ωB97X-D3(BJ) run on NiCl2···HI precursor complex on the gas-phase protolysis pathway to NiClI + HCl, triplet finished: H–Cl separation for the bond created by the reaction = 3.25 angstrom, Mayer bond order of the H–Cl bond formed in the reaction = 0.00
ωB97X-D3(BJ) run on reactant complex of the protolysis reaction WO2Cl2 + HN(CH3)2 → WO2(N(CH3)2)Cl + HCl in the gas phase, singlet finished: H–Cl separation for the bond created by the reaction = 2.65 angstrom, Mayer bond order of the H–Cl bond formed in the reaction = 0.00
ωB97X-D3(BJ) run on Mo(CH3O)Cl3···CH3OH precursor complex on the gas-phase protolysis pathway to Mo(CH3O)2Cl2 + HCl, triplet finished: H–Cl separation for the bond created by the reaction = 2.70 angstrom, Mayer bond order of the H–Cl bond formed in the reaction = 0.00
ωB97X-D3(BJ) run on Nb(CH3)3Cl2 + HI → Nb(CH3)3ClI + HCl TS (protolysis, gas phase), singlet path finished: H···Cl separation in the nascent bond = 1.59 angstrom, H–Cl Mayer bond order (forming bond) = 0.39
ωB97X-D3(BJ) run on the transition state of the gas-phase protolysis MoOClI3 + HI → MoOI4 + HCl, singlet path finished: H···Cl separation in the nascent bond = 1.88 angstrom, H–Cl Mayer bond order (forming bond) = 0.19
ωB97X-V run on ReCl5 + HI → ReCl4I + HCl TS (protolysis, gas phase), triplet path finished: H···Cl separation in the nascent bond = 1.65 angstrom, H–Cl Mayer bond order (forming bond) = 0.36
ωB97X-D3(BJ) run on the transition state of the gas-phase protolysis ScCp2Cl + HCOOH → Sc(HCOO)Cp2 + HCl, singlet path finished: H···Cl separation in the nascent bond = 1.34 angstrom, H–Cl Mayer bond order (forming bond) = 0.81